{"compound": "monoclinic Sn2GeSi3N8", "space_group": "Pm", "system": "under biaxial strain of +0.75% in the (001) plane", "method": "DFT-PBEsol", "volume [Å³ per atom]": 12.6}
{"compound": "rhombohedral GaInNAs", "space_group": "R3m", "method": "DFT-PBE", "volume [Å³ per atom]": 19.7}
{"compound": "sphalerite (ZnS)", "system": "+0.75% [111] uniaxial strain", "method": "DFT-PBE", "calculated band gap [eV]": 2.18, "experiment": "unstrained ZnS (sphalerite, F-43m): band gap = 3.6 eV (at Γ)"}
{"compound": "hexagonal ordered Ge1.5Si1.5N4", "space_group": "P-6", "system": "under biaxial strain of -3% in the (0001) plane", "method": "PET-OMat-S (machine-learned potential)", "volume [Å³ per atom]": 11.1}